Crystal; Space group; System; Functional; Result
Al8C3SiGe2; Cm; -; PET-MAD-S 1.6 (machine-learned potential); ΔEf 0.08 eV per atom
Sn2GeSi3N8; Imm2; neutral Si-on-Sn antisite, 28-atom cell; TPSS; "computed maximum bandgap in the neighbourhood of the Fermi energy 1.584 eV; computed ε(lowest unoccupied) − ε(highest occupied) 1.584 eV"